crystal, symmetry, case, theory, remark, volume [Å³/atom]
O1-NiO2, P-3m1, -, DFT-LDA, doubtful: it relaxed to a cell whose proportions differ from the given one's by over 8%, 9
layered lithium nickel dioxide, -, at 2 GPa, r2SCAN meta-GGA, -, 8